Au<sub>8</sub>Cu<sub>4</sub>Bi (C2/m) / SG4 / mean density of states in a window of roughly ±0.4 eV centred on E<sub>F</sub> 0.372 states/eV per atom
Cr<sub>4</sub>Al<sub>5</sub> (I4/mmm) / DFT-LDA / mean density of states in a window of roughly ±0.4 eV centred on E<sub>F</sub> 1.088 states/eV per atom / spin polarization P close to the Fermi level -3.00 % / largest local magnetic moment (spin contribution) 0.348 Bohr magnetons
Ti<sub>3</sub>Sn (Pm-3m), Pt incorporated on the Sn sublattice (PtSn), 11.1% Pt / r²SCAN / mean density of states in a window of roughly ±0.4 eV centred on E<sub>F</sub> 1.279 states/eV per atom
Ge<sub>6</sub>C (R3m) / TM / mean density of states in a window of roughly ±0.4 eV centred on E<sub>F</sub> 0.101 states/eV per atom
Ba<sub>4</sub>As (I4/m), Eu incorporated on the Ba sublattice (EuBa), 1 in 20 / GGA-PBEsol / mean density of states in a window of roughly ±0.4 eV centred on E<sub>F</sub> 1.205 states/eV per atom / spin polarization P close to the Fermi level 11.76 % / net spin magnetic moment per cell 7.493 Bohr magnetons / largest local magnetic moment (spin contribution) 6.916 Bohr magnetons
TaTi<sub>2</sub>C<sub>3</sub> (P-3m1), N incorporated on the C sublattice (NC) (next to 3 Ta and 3 Ti), 1 in 12 / GGA-PBEsol / mean density of states in a window of roughly ±0.4 eV centred on E<sub>F</sub> 0.267 states/eV per atom
CaPd<sub>2</sub>GeSi (P4/nmm), neutral Ge antisite on the Pd site (GePd) (4-fold site), 40-atom cell / GGA-PBEsol / mean density of states in a window of roughly ±0.4 eV centred on E<sub>F</sub> 0.433 states/eV per atom
omega-phase Ti, substitutional La (LaTi) (14-fold site), 11.1% La / LAK / mean density of states in a window of roughly ±0.4 eV centred on E<sub>F</sub> 1.234 states/eV per atom
L12 Ni3Ge (Pm-3m), Au substituting for Ni, 8.33% Au / DFT-LDA / mean density of states in a window of roughly ±0.4 eV centred on E<sub>F</sub> 0.532 states/eV per atom
Sc<sub>3</sub>Te<sub>4</sub> (Cmmm) / HSE / mean density of states in a window of roughly ±0.4 eV centred on E<sub>F</sub> 0.319 states/eV per atom
C14 HfFe<sub>2</sub> (P6<sub>3</sub>/mmc) / r²SCAN+rVV10 / mean density of states in a window of roughly ±0.4 eV centred on E<sub>F</sub> 0.488 states/eV per atom / spin polarization P close to the Fermi level 4.23 % / largest local magnetic moment (spin contribution) 2.539 Bohr magnetons
In<sub>6</sub>CP<sub>2</sub> (P-1) / r²SCAN / mean density of states in a window of roughly ±0.4 eV centred on E<sub>F</sub> 0.266 states/eV per atom
ZrTi<sub>3</sub>Pd<sub>12</sub> (P-3m1) / rev-vdW-DF2 / mean density of states in a window of roughly ±0.4 eV centred on E<sub>F</sub> 0.535 states/eV per atom
Co<sub>2</sub>HfSi<sub>2</sub> (I4/mmm), In incorporated on the Hf sublattice (InHf), 20% In / optB86b-vdW / mean density of states in a window of roughly ±0.4 eV centred on E<sub>F</sub> 0.568 states/eV per atom
Ta2NbW4 (Cm), neutral W vacancy (site 3 of 4), 28-atom cell / OFR2 / mean density of states in a window of roughly ±0.4 eV centred on E<sub>F</sub> 0.760 states/eV per atom
Fe<sub>4</sub>AlSi<sub>3</sub> (P4/mmm), neutral missing Fe atom (VFe), 32-atom cell / HSEsol / mean density of states in a window of roughly ±0.4 eV centred on E<sub>F</sub> 0.210 states/eV per atom